Computed values

With DFT (r2SCAN), we obtain for an O atom (bonded to 1 In and 2 Ga; 3.51 Å from the defect) at interstitial H (charge +1; as a hydroxyl; nearest metals Ga at 2.3 Å, Ga at 2.6 Å, Ga at 2.8 Å, Ga at 2.8 Å and Ga at 2.8 Å) in amorphous In-Ga oxide (In:Ga = 1:5) (remark: such values missed their lab check; a learned potential made the glass) a nuclear quadrupole coupling constant C_Q of ¹⁷O of 6.22 MHz and a η (EFG) of 0.48.